Calculated properties

compound	system	method	remark	result
three-step thermal CoSi₂ ALD (Co(iPr-dad)2 → Si₂Cl₆ → H₂) on the (110) face of CoSi₂ terminated by both Co and Si	doses: 10 Pa for 2 s then 100 Pa for 10 s then 100 Pa for 10 s, with 5 s purges, iPr-dad: 1,4-diisopropyl-1,4-diazabutadiene	a mean-field microkinetic model on RPBE//rev-vdW-DF2 (worse than guessing on published processes)	this model missed its lab check; the model has no sink for the precursor's carbon, so any that stays limits growth; no growth of CoSi2; that may be false, as this functional puts deposition too far uphill	net Co GPC at 100 °C 0.00 atoms/nm²; net Si GPC at 100 °C 0.00 atoms/nm²; net Co GPC at 200 °C 0.00 atoms/nm²; net Si GPC at 200 °C 0.00 atoms/nm²; net Co GPC at 300 °C 0.00 atoms/nm²; net Si GPC at 300 °C 0.00 atoms/nm²
thermal ALD of Co on Co(0001) from Co(iPr-amd)2, then O₃	doses: 10 Pa for 2 s then 100 Pa for 10 s, with 5 s purges, iPr-amd: N,N'-diisopropylacetamidinate	a mean-field microkinetic model on rev-vdW-DF2 (worse than guessing on published processes)	this model missed its lab check; the growth of metal is probably false, as such processes give oxides; may miss an oxide, with no Hubbard U; the precursor already loosens a ligand as it lands; the model has no sink for the precursor's carbon, so any that stays limits growth; saturation is unsure, as dense layers rebuild the surface; self-limited growth	net Co GPC at 400 °C 1.4 atoms/nm²